Compound & Symmetry & Case & Functional & Remark & Result \\
\hline
the asymmetric 43.1° grain boundary (3 -15 5)/(13 -9 3) (Σ37) in fcc Cu & - & - & DFT (r2SCAN) & not checked against measurements & grain boundary energy 1.06 J/m² \\
reaction Ru(tmm)(CO)* → Ru(tmm)* + CO* on Ru(10-11) & - & tmm: trimethylenemethane & RPBE//rev-vdW-DF2 & this method puts whole depositions too far uphill & reaction energy (each species adsorbed separately) -0.12 eV \\
a-InGaZnO4 (low density, 4.75 g/cc) & - & O atom (neighbours Zn at 1.95 Å (which has 4 O), Zn at 2.00 Å (4 O), Zn at 2.05 Å (4 O), In at 2.06 Å (6 O)), defect-free, quenched sample 3, 1 eV broadening, energy scale calibrated to ZnO's measured peak & LAK with a full core hole on r2SCAN geometries & such values missed their lab check; a learned potential made the glass & peak energy of the O K-edge absorption (5th of 5 peaks) 546.5 eV \\
a-SiO2 with a surface OH coverage of 4.1 per nm² & - & reaction O-H* + AlMe3 → O-AlMe2* + CH4 (AlMe3 = trimethylaluminium), 1.45 nm² cell, gas at 10 Pa & transition-state theory on optB88-vdW//r2SCAN+rVV10 & r2SCAN+rVV10 missed its lab check on sticking probabilities; one patch of a glass that a learned potential made; the slab has a lower form & Arrhenius activation energy of the reaction from the adsorbed state (250 °C) 0.06 eV; log10 of the rate constant of the reaction from the adsorbed state in s⁻¹ (250 °C) 12.4; log10 of the reverse rate constant in s⁻¹ (250 °C) -6.1; log10 of the reaction probability per collision (250 °C) 0.0 \\
the gas-phase dissociative ionization e⁻ + Nb(NtBu)H → Nb(NtBu) + H⁺ + 2 e⁻ & - & - & ωB97M-V//ωB97X-D3(BJ) & not checked against measurements & thermochemical threshold energy at 0 K 16.34 eV \\
W native oxide, modeled as a-WO3 with 4.1 OH/nm² & - & reaction Mo(C6H6)2 → Mo(C6H6)* + C6H6, 1.46 nm² cell, gas at 10 Pa & transition-state theory on optB88-vdW//r2SCAN+rVV10 & r2SCAN+rVV10 missed its lab check on sticking probabilities; a lower path may exist; a structure isn't fully relaxed; an upper limit; from a constrained structure, not a true saddle; may be too low, as electrons probably enter the slab's coarsely sampled conduction band; one patch of a glass that a learned potential made; with estimated vibrations & log10 of the reaction probability per collision (250 °C) -0.3 \\
amorphous HfO2 with 6.7 OH per nm² & - & inhibitor layer of acetic acid (bound by AcOH + OH* → C2H3O2* + H2O), 1.19 nm² cell & optB88-vdW//r2SCAN+rVV10 & r2SCAN+rVV10 missed its lab check on layers' densities and losses; one patch of a glass that a learned potential made & saturation coverage (until sites run out or further molecules gain over 1.0 eV less than the first) 6.7 molecules per nm² \\
dissociative electron ionisation of an isolated C2F5I molecule into C2F5⁺, atomic iodine and 2 outgoing electrons & - & parent molecule: pentafluoroiodoethane & CCSD(T)//ωB97X-D3(BJ) & - & thermochemical threshold energy at 0 K 11.47 eV \\
*Al(CH3)3Br → *Al(CH3)3 + *Br over Mo(110) & - & - & harmonic transition-state theory on rev-vdW-DF2 & this method missed its lab check on barriers; the path may rise further; only an estimate, as no saddle converged; further bonds break past the saddle & log10 of the backward rate constant in s⁻¹ (300 °C, per site at unit coverages) 3.1 \\
a-InGaZnO (In:Ga:Zn = 4:2:3) & - & O atom (neighbours Ga at 1.81 Å (which has 4 O), Zn at 1.92 Å (4 O), In at 2.23 Å (5 O); 3.45 Å from the defect) at an O vacancy (charge 0; the missing O was bonded to 2 In and 2 Zn; nearest metals In at 1.7 Å, In at 2.2 Å, Zn at 2.2 Å, Zn at 2.6 Å and In at 3.4 Å) & LAK on r2SCAN geometries & such values missed their lab check; a learned potential made the glass & quadrupole coupling C_Q of ¹⁷O 4.76 MHz; field-gradient asymmetry η 0.16 \\
thermal atomic layer deposition of NbSi2 from NbF5 followed by SiH2Cl2 on the Si-terminated NbSi2(10-12) surface & - & doses: 10 Pa for 2 s then 100 Pa for 10 s, with 5 s purges & a mean-field microkinetic model on r2SCAN+rVV10//rev-vdW-DF2 (worse than guessing on published processes) & this model missed its lab check; some by-products' volatility is assumed; saturation is unsure, as dense layers rebuild the surface; self-limited growth, off the film's composition; the cycles swing, perhaps falsely, and their mean is taken & net Nb growth per cycle (200 °C) 0.89 atoms/nm²; net Si growth per cycle (200 °C) 0.59 atoms/nm² \\
electron ionization of gaseous Zn(OH)2 with neutral loss of Zn(OH) to leave OH⁺ and 2 free electrons & - & - & PBE0-D3(BJ)//ωB97X-D3(BJ) & not checked against measurements & thermochemical threshold energy at 0 K 17.00 eV \\
free-standing (011) slab of monoclinic (P21/c) Hf0.5Zr0.5O2 with 8 cation layers & - & Hf and Zr in alternate planes, at -1.5% biaxial strain, bare & r2SCAN+rVV10 & not checked against measurements & effective coordination number in cation layer 7 (counted from the face with the higher vacuum level) 6.1; effective coordination number in cation layer 8 (counted from the face with the higher vacuum level) 5.1 \\
a-InGaZnO (In:Ga:Zn = 1:3:6) & - & O atom (bonded to 4 Zn; 3.66 Å from the defect) at an O vacancy holding one H (charge -1; as H on metal; the missing O was bonded to 2 Ga and 2 Zn; nearest metals Ga at 1.8 Å, Ga at 2.2 Å, Zn at 2.4 Å, Zn at 2.6 Å and Zn at 2.9 Å) & LAK on r2SCAN geometries & such values missed their lab check; a learned potential made the glass; metals trap two of the electrons, and in HSE06 such forms are almost never as stable as charge +1 & quadrupole coupling C_Q of ¹⁷O -1.66 MHz \\
ZB gallium arsenide & - & germanium at the arsenic position, charge -1, no free-carrier scattering, 1e20 defects/cm³ & PBEsol (partly with r2SCAN force constants) + T-matrix and Boltzmann transport & the same calculation in r2SCAN missed its lab check on dopants that give free carriers; the change in the bonds probably reaches beyond the atoms calculated & lattice thermal conductivity at 300 K (with only the defect's mass change) 35.9 W/(m K) \\
ion-pair production in the gas phase (e + SeOF → SeO⁺ + F⁻ + e) & - & - & r2SCAN-D4//ωB97X-D3(BJ) & not checked against measurements & thermochemical threshold energy at 0 K 10.34 eV \\
a-InGaZnO (In:Ga:Zn = 1:3:2) & - & In atom (bonded to 6 O at 2.10 to 2.40 Å), defect-free, quenched sample 3 & r2SCAN with semicore states & such values missed their lab check, which had only other elements; a learned potential made the glass & quadrupole coupling C_Q of ¹¹⁵In -186 MHz \\
fluorine incorporated in place of oxygen in an amorphous Ga-Zn-O network (Ga-to-Zn ratio of 1 to 2) & - & at an O site originally bonded to Zn at 1.95 Å, Zn at 1.97 Å, Zn at 2.00 Å, Zn at 2.02 Å & HISS & a learned potential made the glass; not checked against measurements; one site in one model & reaction energy of filling the O vacancy (negative if favourable) (from ½F2, charge 0 when empty and +1 when filled, Fermi level at the conduction band minimum) -4.59 eV; reaction energy of filling the O vacancy (negative if favourable) (from ½F2, charge +2 when empty and +1 when filled, Fermi level at the conduction band minimum) -5.82 eV \\
gaseous AlMe2(OEt) & - & name: ethoxodimethylaluminium & r2SCAN-D4//ωB97X-D3(BJ) & not checked against measurements & vertical ionization energy 9.06 eV; adiabatic ionization energy 8.68 eV \\
[Mn(C3H2O4)(H2O)4] in aqueous solution & - & octahedral, sextet, ligand bound by 2 carboxyl O; ligand, in any protonation state: malonate & B3LYP-D4/C-PCM with no outer waters & - & highest harmonic wavenumber 3835 cm-1 \\
gas-phase reaction SiF3(NH2) → SiF2(NH2) + F & - & - & r2SCAN-D4//PBE0-D3(BJ) & - & bond dissociation enthalpy at 298 K 663.5 kJ/mol \\
otherwise H-covered 4H-SiC(000-1) & - & reaction C2H2(g) → C2H2* (addition to dangling bonds; one C atom bonds to the bare site) at a bare C atom, a neighbouring C bears H, 0.98 nm² cell & transition-state theory on rev-vdW-DF2//r2SCAN+rVV10 & r2SCAN+rVV10 missed its lab check on barriers & log10 of the rate of crossing the barrier in s⁻¹ (from the gas at 1 Torr, per free site, 1100 °C) 3.9; log10 of the rate of crossing the barrier in s⁻¹ (from the gas at 1 Torr, per free site, 1350 °C) 4.0; log10 of the rate of crossing the barrier in s⁻¹ (from the gas at 1 Torr, per free site, 1600 °C) 4.0 \\
monoclinic ZrO2 & P21/c & S on O's site, on the O site with 3 Zr neighbours at a mean 2.09 Å, net spin 0 μB at charge +6 and 1 μB at charge +5, in a metastable form at charge +6 & DFT (r2SCAN) & it has rearranged away from the named sites; one charge is never the lowest (negative U); an unsure charge correction; such values missed their lab check & relaxation energy (charge +5, from the geometry of charge +6) 2.26 eV \\
acetic acid adsorbed on a free monolayer of MoS2 & - & coverage 0.72 per nm², intact & ωB97M-V//r2SCAN+rVV10 & not checked against measurements & adsorption energy (negative if bound) -0.35 eV \\